formula; system; theory; remark; 0 K thermochemical threshold energy [eV]
dissociative attachment process e + SiH2F2 → F⁻ + SiH2F in the gas phase; -; B2GP-PLYP-D3(BJ)//ωB97X-D3(BJ); not checked against measurements; 3.41
ion-pair process e⁻ + InCl2(NC4H8)(g) → InCl2⁻(g) + NC4H8⁺(g, rearranged) + e⁻; ligand: pyrrolidino; ωB97M-V//ωB97X-D3(BJ); not checked against measurements; 4.20
dissociative electron attachment to gas-phase LaH2(NH2) yielding LaH(NH2)⁻ + H; -; r²SCAN-D4//ωB97X-D3(BJ); not checked against measurements; 2.32
dissociative attachment process e + AlCl(OSiH3) → Cl⁻ + Al(OSiH3) in the gas phase; -; ωB97M-V//ωB97X-D3(BJ); not checked against measurements; -0.78
gas-phase dissociative ionization e⁻ + Ta(NtBu)F2 → Ta(NtBu)F + F⁺ + 2 e⁻; -; r²SCAN-D4//ωB97X-D3(BJ); not checked against measurements; 24.28
gas-phase ion-pair formation e⁻ + GeMe3(OPh) → GeMe2(OPh)⁺ + CH3⁻ + e⁻; -; B2GP-PLYP-D3(BJ)//ωB97X-D3(BJ); not checked against measurements; 9.78
gas-phase dissociative ionization e⁻ + Si(NMe2)2(OMe) → Si(NMe2)(OMe) + NMe2⁺ + 2 e⁻; -; ωB97M-V//ωB97X-D3(BJ); "not checked against measurements; a ground state's spin is unsure; the ion is taken intact, though it has a lower isomer"; 10.55
dissociative electron attachment to gas-phase SbF5 yielding SbF4⁻ + F; -; ωB97M-V//ωB97X-D3(BJ); "not checked against measurements; unsure, as CCSD(T) disagrees"; -0.54
dissociative attachment process e + AlOCl2 → Cl⁻ + AlOCl in the gas phase; -; CCSD(T)//ωB97X-D3(BJ); not checked against measurements; -0.35
dissociative (e,2e) reaction of gas-phase CHI3 leading to neutral CI3 and the H⁺ ion; -; PBE0-D3(BJ)//ωB97X-D3(BJ); -; 17.33
gas-phase dissociative electron attachment e⁻ + SnCl2(NMe3) → SnCl2⁻ + NMe3; -; r²SCAN-D4//ωB97X-D3(BJ); not checked against measurements; -0.50
O⁻ + Mo(O)H⁺ ion-pair channel of gas-phase MoO2H under electron impact; -; PBE0-D3(BJ)//ωB97X-D3(BJ); not checked against measurements; 12.84